{"compound": "breithauptite (NiSb)", "space_group": "P63/mmc", "system": "Fe_Ni, 12.5% Fe-doped", "method": "PBEsol", "DOS within ~0.4 eV of EF [states/eV per atom]": 0.584}
{"compound": "rhombohedral Ta4VC5", "space_group": "R-3m", "system": "P_C (site 1 of 3), 20% P-doped", "method": "PBE", "DOS within ~0.4 eV of EF [states/eV per atom]": 0.541}
{"compound": "tetragonal Ba3Sr3GaBiO2", "space_group": "P-4m2", "system": "neutral Vac_Sr (12-fold site), supercell of 30 atoms", "method": "r2SCAN", "DOS within ~0.4 eV of EF [states/eV per atom]": 0.310}
{"compound": "triclinic AuSn2Sb2", "space_group": "P-1", "method": "WC", "DOS within ~0.4 eV of EF [states/eV per atom]": 0.412}
{"compound": "hexagonal NbWS2Te2", "space_group": "P-6m2", "method": "LDA", "DOS within ~0.4 eV of EF [states/eV per atom]": 0.512}
{"compound": "ScSn3", "space_group": "P63/mmc", "method": "r2SCAN", "DOS within ~0.4 eV of EF [states/eV per atom]": 0.545}
{"compound": "Hf2ZrTiN4", "space_group": "Pmmm", "system": "O substituting for N (next to 4 Hf and 2 Ti), 1 in 16", "method": "PBEsol", "DOS within ~0.4 eV of EF [states/eV per atom]": 0.338}
{"compound": "orthorhombic AgCd2AlTe4", "space_group": "Pmm2", "system": "Bi_Te (next to 1 Ag, 1 Al and 2 Cd), 1-in-16 replacement", "method": "rev-vdW-DF2", "remark": "doubtful", "DOS within ~0.4 eV of EF [states/eV per atom]": 0.134}
{"compound": "trigonal Ge7C", "space_group": "P3m1", "system": "Bi_Ge (site 2 of 7), 3.57% Bi-doped", "method": "GFN1-xTB (tight binding)", "DOS within ~0.4 eV of EF [states/eV per atom]": 0.159}
{"compound": "trigonal TaWAl10", "space_group": "P312", "system": "neutral Ta_Al (site 2 of 5), supercell of 36 atoms", "method": "PBE", "DOS within ~0.4 eV of EF [states/eV per atom]": 0.262}
{"compound": "LaTiO3", "space_group": "I4/mcm", "method": "PBEsol", "DOS within ~0.4 eV of EF [states/eV per atom]": 0.439}
{"compound": "rhombohedral Hf2CN", "space_group": "R-3m", "system": "Sn_Hf, 7.14% Sn-doped", "method": "PBEsol", "DOS within ~0.4 eV of EF [states/eV per atom]": 0.235}
{"compound": "Ga4Sb3P", "space_group": "P-43m", "method": "PBEsol", "DOS within ~0.4 eV of EF [states/eV per atom]": 0.040, "polycrystalline shear modulus in the Voigt-Reuss-Hill approximation [GPa]": 34.18, "Hill-averaged Young's modulus [GPa]": 85.62, "ΔE_mix vs. F-43m GaP and F-43m GaSb [meV per atom]": 48.41, "Poisson's ratio (Hill)": 0.253, "hardness (Vickers, empirical estimate) [GPa]": 5.161}
{"compound": "trigonal Hf2Zr3TiN6", "space_group": "P3m1", "method": "LDA", "DOS within ~0.4 eV of EF [states/eV per atom]": 0.336}
{"compound": "cubic HfAl2", "space_group": "Fd-3m", "method": "LDA+SOC", "DOS within ~0.4 eV of EF [states/eV per atom]": 0.377}
{"compound": "tetragonal CuTi2S4", "space_group": "I41/amd", "system": "In_Cu, 1-in-4 replacement", "method": "GFN1-xTB (tight binding)", "DOS within ~0.4 eV of EF [states/eV per atom]": 1.140}